With PBEsol, we obtain for a defect pair of an aluminum vacancy and interstitial oxygen in Al3 Pt2 (P-3m1) (V_Al at Wyckoff 2d) (remark: not checked against measurements; a lower pair with a displaced host atom isn't counted; only metastable, as the same atoms are lower as a pair) a formation energy relative to the most stable O site in the extreme Pt-rich limit, where a native defect has zero formation energy of 1.21 eV, a formation energy relative to the most stable O site in the extreme Al-rich limit, where a native defect has zero formation energy of 4.35 eV and a formation energy above that of the most favorable O site, for chemical potentials at the middle of their allowed range of 2.47 eV.